Simulation summary

1. ScRuP [P-62m], neutral Sc vacancy, Sc-rich: DFT-r2SCAN formation energy E_f 3.4 eV
2. LaCuOTe (lanthanum copper oxytelluride) [No. 129], neutral vacant copper site, copper-rich environment: DFT-r2SCAN formation energy E_f -0.1 eV
3. K₂Ta₃Cl₉ [No. 12], neutral vacant tantalum site, 4i site at (0.39, 0, 0.13), Ta-rich conditions: r²SCAN+rVV10 formation energy E_f 3.6 eV
4. Nb₂Pt₃ [No. 71], neutral vacant niobium site, niobium-rich environment: DFT-r2SCAN formation energy E_f 2.8 eV
5. NiGe2 [Cmce], neutral Ni vacancy, Ni-rich: DFT-r2SCAN formation energy E_f 1.3 eV
6. CaZn₂As₂ [No. 164], neutral vacant arsenic site, arsenic-rich environment: DFT-r2SCAN formation energy E_f 3.4 eV
7. Mg2HgZn2Se5 [I-4m2], neutral Zn vacancy, Zn-rich: r²SCAN+rVV10 formation energy E_f 3.6 eV
8. half-Heusler titanium nickel tin, neutral vacant nickel site, nickel-rich environment: DFT-r2SCAN formation energy E_f 2.3 eV